Computed values

## Sc₂Zr₂N₃, film with its surfaces parallel to the (001) planes, ~11 Å thick, indexed on the ordered crystal's axes
HSE06 hybrid DFT results
computed band gap: 0.00 eV